Calculated properties

[r2SCAN+rVV10] Fe₃GeTe₂ [P6₃/mmc]: atomic volume = 19.4 Å^3/atom